Q: What does ωB97M-V/SMD//B3LYP-D4 give for the first transition state in the aqueous cleavage of the Si-O bond of SiH2(SiH3)-OH (a cluster model of silicon) by OH⁻ (3 further explicit waters, etchant at 1 mol/L, associative path; at this point: Si-O forms)?
A: The Wiberg bond index of the Si–O bond to the leaving group is 0.76, the IAO net charge q(Si) of the central atom is 0.88 e, the IAO atomic charge on the departing O atom is -0.93 e and the Wiberg bond index of the forming Si–O bond is 0.10.

Task: estimate the ωB97M-V/SMD//B3LYP-D4 result for the first transition state in the aqueous cleavage of the Si-O bond of SiF-O at a corner of the cube Si8O12, whose other corners bear H (a cluster model of SiO2) by HF with H3O⁺ (3 further explicit waters, etchant at 1 mol/L, its parts already together, associative path; at this point: Si-F forms and H transfer).
Answer: Wiberg bond index of the Si–O bond to the leaving group 0.72, IAO net charge q(Si) of the central atom 1.97 e, IAO atomic charge on the departing O atom -1.00 e and Wiberg bond index of the forming Si–F bond 0.25

Task: estimate the ωB97M-V/SMD//B3LYP-D4 result for the first intermediate in the aqueous cleavage of the Si-O bond of SiF3-OH by H2PO4⁻ (3 further explicit waters, etchant at 1 mol/L, associative path; at this point: adduct).
Answer: Wiberg bond index of the Si–O bond to the leaving group 0.73, IAO net charge q(Si) of the central atom 2.00 e and IAO atomic charge on the departing O atom -0.92 e

Task: estimate the ωB97M-V/SMD//B3LYP-D4 result for the intermediate in the aqueous cleavage of the Si-O bond of Si(CH3)(OH)2-OSiH3 (a cluster model of a low-k organosilicate) by acid hydrolysis with H3O⁺ (no further explicit waters, etchant at 1 mol/L, associative path; at this point: adduct).
Answer: Wiberg bond index of the Si–O bond to the leaving group 0.35, IAO net charge q(Si) of the central atom 1.81 e and IAO atomic charge on the departing O atom -0.81 e

Task: estimate the ωB97M-V/SMD//B3LYP-D4 result for the fourth intermediate in the aqueous cleavage of the Si-O bond of Si(NH2)3-OSiH3 (a cluster model of silicon oxynitride) by HF with H3PO4 (3 further explicit waters, etchant at 1 mol/L, its parts already together, associative path; at this point: adduct).
Answer: Wiberg bond index of the Si–O bond to the leaving group 0.60, IAO net charge q(Si) of the central atom 1.81 e, IAO atomic charge on the departing O atom -1.03 e and Wiberg bond order of the new Si–F bond 0.49

Q: What does ωB97M-V/SMD//B3LYP-D4 give for the second transition state in the aqueous cleavage of the Si-O bond of Si(NH2)3-OSiH3 (a cluster model of silicon oxynitride) by two HF (3 further explicit waters, etchant at 1 mol/L, its parts already together, associative path; at this point: H transfer)?
A: The Wiberg bond index of the Si–O bond to the leaving group is 0.69, the IAO net charge q(Si) of the central atom is 1.84 e and the IAO atomic charge on the departing O atom is -1.02 e.

Task: estimate the ωB97M-V/SMD//B3LYP-D4 result for the second transition state for cleavage of the Si–O bond in the SiO2 cluster model Si(OSiH3)(OH)2-OSiH3 by OH⁻ in water (2 further explicit waters, etchant at 1 mol/L, associative path; at this point: Si-O breaks).
Answer: Wiberg bond index of the Si–O bond to the leaving group 0.23, IAO net charge q(Si) of the central atom 1.88 e and IAO atomic charge on the departing O atom -1.03 e